DFT results

orthorhombic CsSnBr3 in Pnma / r2SCAN meta-GGA / formation energy -1.47 eV per atom
monoclinic indium orthotantalate / r2SCAN meta-GGA / formation energy -2.63 eV per atom
rhombohedral PdAu in R-3m, rhombohedral / RPA@r²SCAN / formation energy -0.08 eV per atom
monoclinic Ta2CrMn2Fe in C2/m, monoclinic / MACE-MPA-0 (machine-learned potential) / formation energy -0.20 eV per atom
hexagonal ZrV3B8 in P6/mmm, hexagonal / RPA@r²SCAN / formation energy -0.77 eV per atom
InClBr2 in P1 / PET-MAD-S 1.6+D3(BJ) (machine-learned potential) / formation energy -1.30 eV per atom
monoclinic MgWSe4 in P2/c, monoclinic / DFT (PBEsol) / formation energy -0.42 eV per atom
tetragonal Zr4SeS3 in I4mm, tetragonal / RPA@r²SCAN / formation energy -1.60 eV per atom
tetragonal Au4Ag in I4/mmm, tetragonal / r²SCAN+D4+SOC / formation energy -0.03 eV per atom
tetragonal W2Pt in I4/mcm, tetragonal / AM05 / formation energy 0.15 eV per atom
Sc4Y3N7 in Immm / DFT-LDA (remark: doubtful: it includes the strain energy of another functional's geometry) / formation energy -2.23 eV per atom
cubic ScHfIrPd in F-43m, cubic / rSCAN / formation energy -0.96 eV per atom
KLaSn2O6 in Imm2 / DFT-LDA (remark: doubtful: it includes the strain energy of another functional's geometry) / formation energy -2.46 eV per atom
cubic LiTiRhSn in F-43m, cubic / RPA@r²SCAN / formation energy -0.73 eV per atom
rhombohedral RbYTe2 in R-3m, rhombohedral / HSE06 hybrid DFT / formation energy -1.62 eV per atom
SnPb3Se2Te2 in R3m / r²SCAN+rVV10 / formation energy -0.52 eV per atom